First-principles data

[revPBE+D3(BJ)] Ga6TeS2Se3 (P321) (remark: doubtful: it includes the strain energy of another functional's geometry): E_mix (ref. Ga₂TeSe and Ga₂SSe, both P6̄m2) = -5.724 meV per atom